Computed values

titanium(110) surface [Fm-3m, no. 225], 10.0 Å thin film
functional: r2SCAN
density of electronic states g(E) within roughly 0.2 eV on either side of the Fermi level: 1.329 states/eV per atom

Bi2Sb2Se3Te2S [Cm, no. 8]
functional: SevenNet-l3i5+D3(BJ) (machine-learned potential)
bulk modulus B: 39 GPa

HfSn3O8(010) surface [Cmmm, no. 65], 6.9 Å thin film
functional: r2SCAN
computed energy gap: 2.1 eV

HfZr2CN2 [I4mm]
functional: LDA
density of electronic states g(E) within roughly 0.2 eV on either side of the Fermi level: 0.263 states/eV per atom

InGaAl2P4 [R3m, no. 160]
functional: PET-OMAD-S (machine-learned potential)
atomic volume: 22 A^3/atom

zinc-blende CdTe [F-43m]
functional: PBEsol
computed widest band gap in the vicinity of the Fermi level: 0.480 eV
computed E_LUMO − E_HOMO: 0.480 eV
measured: band gap = 1.44 eV (cubic, direct)

CaCdS2O8(010) surface [Amm2, no. 38], 6.9 Å thin film
functional: PBEsol
E_surf: 0.2 J m⁻²

rock-salt YSb [Fm-3m], (001) surface, 18.4 Å film
functional: PBEsol
density of electronic states g(E) within roughly 0.2 eV on either side of the Fermi level: 0.125 states/eV per atom

PtAu2Ga3 [C2, no. 5]
functional: RPBE
remark: doubtful: it includes the strain energy of another functional's geometry
enthalpy of formation: -0.2 eV per atom

CoRuPt2Ni4Si8 [Cm]
functional: PBEsol
enthalpy of formation: -0.6 eV per atom

MgCdZnO3 [P3m1, no. 156]
functional: MACE-MPA-0 (machine-learned potential)
remark: without LO-TO splitting
highest Γ-point phonon frequency: 563 cm⁻¹

antifluorite disodium oxide(111) surface, 16.0 Å thin film
functional: PBEsol
computed energy gap: 1.7 eV